Simulation summary

Task: estimate the HSE06 ΔSCF on r2SCAN+rVV10 geometries result for a Cl atom (in Cl5Si2; bonded to Si; one of 5 alike) of reacted Si2Cl6 (split into Cl5Si2 (on O) and Cl (on Zn)) on hydroxylated wurtzite ZnO(0001) (5.6 bridging OH/nm²) (coverage 0.92 per nm²) (remark: its lab check passed, but had no case like this; the slab has an unscreened polarization field; the slab's own field lowers the top's lines by roughly 0.2 eV against the substrate's; other products may be lower).
Answer: Cl 2p3/2 core ionization energy (relative to the vacuum level of the surface with no adsorbate, calibrated using one experimental peak) 203.91 eV

Task: estimate the PBEsol ΔSCF on r2SCAN+rVV10 geometries result for a Cl atom (bonded to Ti of the surface; Cl-surface Ti 2.31 Å; one of 2 alike) of reacted GeCl4 (split into Ge (on Si) and 4 × Cl (on Ti)) on bare TiSi2 (001) substrate (C54 phase) (coverage 0.64 per nm²) (remark: its lab check passed, but had no case like this; the thin slab distorts; the surface is metastable, as it has a lower form; other products may be lower).
Answer: Cl 2p3/2 BE (vs. EF, one-point calibration to experiment) 198.36 eV